First-principles data

Q: What does HSE give for the XPS La 3d5/2 signal of monoclinic LaY₇O₁₂ (space group C2/c)?
A: The core-level binding energy referenced to the VBM is 826.28 eV.

Task: estimate the HSE result for the XPS P 2p3/2 signal of luzonite-type In₀.₂₅Ga₀.₇₅P.
Answer: core-level binding energy referenced to the VBM 127.91 eV

Q: What does HSE give for the XPS Ti 2p3/2 signal of cubic CaTiF₆ (space group Fm3̄m)?
A: The core-level binding energy referenced to the VBM is 455.98 eV.

Task: estimate the HSE result for the XPS O 1s signal of cubic WO₃.
Answer: core-level binding energy referenced to the VBM 526.65 eV

Task: estimate the r²SCAN result for the Al 2p core level of In3AlN4 (space group Cm) (reference: aluminium, in space group 225).
Answer: core-level binding energy referenced to the VBM 72.23 eV, core-level ΔE_b -0.47 eV, core-level binding energy shift due to initial-state effects -1.95 eV and final-state contribution to the core-level shift 1.48 eV

Q: What does HSE give for the Ga 2p3/2 core level of chalcopyrite CuGaSe2 (space group I-42d)?
A: The core-level binding energy referenced to the VBM is 1114.30 eV.

Task: estimate the HSE result for the C 1s core level of C8H8CuN6O4 (space group P21/c).
Answer: core-level binding energy referenced to the VBM 284.92 eV

Task: estimate the HSE result for the XPS O 1s signal of scheelite-type HfGeO₄.
Answer: core-level binding energy referenced to the VBM 526.98 eV

Task: estimate the HSE result for the O 1s core level of TeO3 (space group R-3c).
Answer: core-level binding energy referenced to the VBM 526.87 eV

Q: What does r2SCAN+U give for the XPS O 1s signal of orthorhombic CaMoO₃ (space group Pnma)?
A: The core-level binding energy referenced to the VBM is 529.44 eV.

Q: What does HSE give for the XPS Bi 4f7/2 signal of monoclinic Bi₂MgHfO₆ (space group P2₁/c)?
A: The core-level binding energy referenced to the VBM is 155.66 eV.

Task: estimate the HSE result for the XPS Al 2p3/2 signal of cubic ordered Ga₀.₇₅Al₀.₂₅P (space group P4̄3m).
Answer: core-level binding energy referenced to the VBM 72.50 eV

Task: estimate the HSE result for the Si 2p3/2 core level of Ag3Sn2Si3P6 (space group I-43m).
Answer: core-level binding energy referenced to the VBM 100.95 eV

Q: What does r²SCAN give for the XPS O 1s signal of orthorhombic ordered Sn₀.₈₇₅Ge₀.₁₂₅O₂ (space group Immm) (reference: IrO2, in space group 136)?
A: The core-level binding energy referenced to the VBM is 528.64 eV, the core-level ΔE_b is -1.36 eV, the core-level binding energy shift due to initial-state effects is -3.04 eV and the final-state contribution to the core-level shift is 1.67 eV.

Q: What does HSE give for the XPS Te 3d5/2 signal of tetragonal ordered Cd₀.₅Zn₀.₅Te (space group P4̄m2)?
A: The core-level binding energy referenced to the VBM is 569.01 eV.

Q: What does HSE give for the XPS Te 3d5/2 signal of wurtzite MgTe?
A: The core-level binding energy referenced to the VBM is 568.36 eV.

Q: What does HSE give for the Sn 3d5/2 core level of HfSnO4 (space group I-4m2)?
A: The core-level binding energy referenced to the VBM is 480.73 eV.

Task: estimate the HSE result for the XPS Se 3d5/2 signal of chalcopyrite CuAlSe₂.
Answer: core-level binding energy referenced to the VBM 53.33 eV

Q: What does r²SCAN give for the XPS Sb 3d signal of triclinic AgSb₂F₁₂ (space group P1̄) (reference: antimony, in space group 166)?
A: The core-level binding energy referenced to the VBM is 528.68 eV, the core-level ΔE_b is 0.48 eV, the core-level binding energy shift due to initial-state effects is -2.17 eV and the final-state contribution to the core-level shift is 2.65 eV.

Q: What does HSE give for the Sc 2p3/2 core level of cubic Sc2O3 (space group Ia-3)?
A: The core-level binding energy referenced to the VBM is 397.65 eV.

Task: estimate the HSE result for the XPS N 1s signal of monoclinic ordered In₀.₁₂₅Ga₀.₈₇₅N (space group Cm).
Answer: core-level binding energy referenced to the VBM 394.65 eV

Q: What does HSE give for the Ba 3d5/2 core level of Ba2Bi2O5 (space group P21/c)?
A: The core-level binding energy referenced to the VBM is 774.11 eV.

Task: estimate the r²SCAN result for the XPS Sc 2p signal of rhombohedral Y₃ScO₆ (space group R3̄) (reference: scandium, in space group 194).
Answer: core-level binding energy referenced to the VBM 398.20 eV, core-level ΔE_b -0.10 eV, core-level binding energy shift due to initial-state effects -2.88 eV and final-state contribution to the core-level shift 2.79 eV

Q: What does HSE give for the XPS O 1s signal of pre-perovskite PbTiO₃ (space group I4/m)?
A: The core-level binding energy referenced to the VBM is 526.90 eV.

Q: What does r²SCAN give for the XPS Sc 2p signal of cubic CuSc₅Se₈ (space group F4̄3m) (reference: scandium, in space group 194)?
A: The core-level binding energy referenced to the VBM is 399.71 eV, the core-level ΔE_b is 1.41 eV, the core-level binding energy shift due to initial-state effects is 0.47 eV and the final-state contribution to the core-level shift is 0.94 eV.

Q: What does HSE give for the XPS O 1s signal of delafossite CuInO₂?
A: The core-level binding energy referenced to the VBM is 528.56 eV.

Q: What does r²SCAN give for the XPS Hg 4f signal of cubic ordered Hg₀.₁₂₅Cd₀.₈₇₅Te (space group F4̄3m) (reference: mercury, in space group 166)?
A: The core-level binding energy referenced to the VBM is 99.69 eV, the core-level ΔE_b is -0.21 eV, the core-level binding energy shift due to initial-state effects is -0.75 eV and the final-state contribution to the core-level shift is 0.54 eV.

Task: estimate the HSE result for the Gd 3d5/2 core level of SrGd2O4 (space group Pnma) (remark: may be wrong, to judge by measurements).
Answer: core-level binding energy referenced to the VBM 1176.71 eV

Q: What does r²SCAN give for the XPS Ta 4f signal of trirutile-type MgTa₂O₆ (reference: tantalum, in space group 229)?
A: The core-level binding energy referenced to the VBM is 24.01 eV, the core-level ΔE_b is 2.41 eV, the core-level binding energy shift due to initial-state effects is 0.58 eV and the final-state contribution to the core-level shift is 1.83 eV.

Task: estimate the HSE result for the XPS S 2p3/2 signal of monoclinic ordered CuGaSe₀.₅S₁.₅ (space group C2).
Answer: core-level binding energy referenced to the VBM 161.53 eV

Task: estimate the HSE result for the XPS In 3d5/2 signal of cubic ordered In₀.₁₂₅Ga₀.₈₇₅As (space group F4̄3m).
Answer: core-level binding energy referenced to the VBM 441.16 eV

Task: estimate the r²SCAN result for the Ta 4f core level of LaTa7O19 (space group P-6c2) (reference: tantalum, in space group 229).
Answer: core-level binding energy referenced to the VBM 23.61 eV, core-level ΔE_b 2.01 eV, core-level binding energy shift due to initial-state effects 0.31 eV and final-state contribution to the core-level shift 1.70 eV